Q: What does rVV10 give for Hg4C4PN7 [P1] (remark: doubtful)?
A: The conduction-band effective mass is 1.53 m0.